HSE06 gives Si in place of C close to the boundary between the SiO2 film and the 4H-SiC(1-100) substrate (mixed O/Si coordination (1 O, 3 Si), 0.2 Å inside a-SiO2 from interface 2) (remark: one site in one model; its depth differs with its charge; this method missed its lab check) an ε(+1/0) − E_VBM, a-SiO2 of 3.08 eV and a CTL (+1/0) depth below the a-SiO2 CBM of 4.39 eV.
HSE06 gives interstitial O near the a-Hf0.5Zr0.5O2/a-SiO2 interface (depth of 5.8 Å in amorphous Hf0.5Zr0.5O2 from interface 2, 2 O neighbor(s) in charge state +2, 1 Hf and 2 Zr neighbor(s) in charge state -2) (remark: one site in one model; a metastable level; its depth differs with its charge; this method missed its lab check) an ε(0/-1) − E_VBM, a-SiO2 of 3.07 eV and a CTL (0/-1) depth below the a-SiO2 CBM of 4.40 eV.